CH3C(C)CH2 adsorbate on Ru(10-11) | RPBE//rev-vdW-DF2 (remark: the same calculation in rev-vdW-DF2 missed its lab check) | formation energy with CH4(g) and H2(g) as reference states 3.80 eV